Simulation summary

A single Ti self-diffusion hop by the vacancy mechanism in Ti$_5$Si$_3$ (space group P6$_3$/mcm, hexagonal) (3.12 Å hop from the 4d to the 6g Ti sublattice, along (-0.08, 0.33, 0.25) in crystal coordinates) was studied in r²SCAN + a wind-force scattering model (remark: this method missed its lab check; may be far off, as the crystal has few carriers; its sign is often wrong in transition metals), where its electromigration wind-force coefficient K, Z*$_{wind}$ × ρ, with j parallel to the jump vector (negative = force in the direction of electron flow) equals 116 micro-ohm cm, its product of resistivity and wind effective charge number, K, current along the c axis (negative if the atom is pushed with the electrons) equals 202 micro-ohm cm and its electron wind force coefficient K, ρZ*_wind, for I ⊥ c axis (negative if the atom is driven along the electron flow) equals 99 micro-ohm cm.
The hop of a single Sn impurity into an adjacent W vacancy in W (space group Im-3m, cubic) (2.74 Å hop along (0.5, 0.5, 0.5) in fractional coordinates) was studied in LAK + a wind-force scattering model (remark: the same calculation in r2SCAN missed its lab check; its sign is often wrong in transition metals), where its electromigration wind-force coefficient K, Z*$_{wind}$ × ρ, with j parallel to the jump vector (negative = force in the direction of electron flow) equals 31 micro-ohm cm.
Within PBEsol + a wind-force scattering model, the hop of a single Sb impurity into an adjacent Cu vacancy in Cu (space group Fm-3m, cubic) (2.53 Å hop along (0, 0.5, 0.5) in fractional coordinates) (remark: the same calculation in r2SCAN missed its lab check) is found to have an electromigration wind-force coefficient K, Z*$_{wind}$ × ρ, with j parallel to the jump vector (negative = force in the direction of electron flow) of -315 micro-ohm cm.
Within RPBE + a wind-force scattering model, the jump of one host Zr atom into a neighboring Zr vacancy in ZrAl (space group Cmcm) (4.08 Å jump with fractional vector 0, 0.32, 0.5) (remark: the same calculation in r2SCAN missed its lab check; its sign is often wrong in transition metals) is found to have an electromigration wind-force coefficient K, Z*$_{wind}$ × ρ, with j parallel to the jump vector (negative = force in the direction of electron flow) of -199 micro-ohm cm.
The hop of a single Zn impurity into an adjacent Ru vacancy in Ru (space group P6$_3$/mmc, hexagonal) (2.64 Å hop along (0.33, 0.67, 0.5) in fractional coordinates) was studied in RPBE + a wind-force scattering model (remark: the same calculation in r2SCAN missed its lab check; its sign is often wrong in transition metals), where its electromigration wind-force coefficient K, Z*$_{wind}$ × ρ, with j parallel to the jump vector (negative = force in the direction of electron flow) equals 47 micro-ohm cm.
Within r²SCAN + a wind-force scattering model, the jump of one host Si atom into a neighboring Si vacancy in Mo3Si (space group Pm-3n) (4.23 Å jump with fractional vector 0.5, 0.5, 0.5) (remark: this method missed its lab check; the scattering model may not suit this case; its sign is often wrong in transition metals) is found to have an electromigration wind-force coefficient K, Z*$_{wind}$ × ρ, with j parallel to the jump vector (negative = force in the direction of electron flow) of 110 micro-ohm cm.
Within LAK + a wind-force scattering model, a single Si self-diffusion hop by the vacancy mechanism in TiSi$_2$ (space group Fddd, orthorhombic) (2.67 Å hop along (0, 0.32, 0) in crystal coordinates, cell axes labeled in order of increasing length) (remark: the same calculation in r2SCAN missed its lab check; its sign is often wrong in transition metals) is found to have an electromigration wind-force coefficient K, Z*$_{wind}$ × ρ, with j parallel to the jump vector (negative = force in the direction of electron flow) of -108 micro-ohm cm.
Within PBEsol + a wind-force scattering model, a single Al self-diffusion hop by the vacancy mechanism in Al$_5$W (space group P6$_3$22, hexagonal) (Al(6g) → equivalent site, jump length 2.79 Å, fractional displacement (0.33, 0.66, 0)) (remark: the same calculation in r2SCAN missed its lab check; the scattering model may not suit this case; its sign is often wrong in transition metals) is found to have an electromigration wind-force coefficient K, Z*$_{wind}$ × ρ, with j parallel to the jump vector (negative = force in the direction of electron flow) of -29 micro-ohm cm.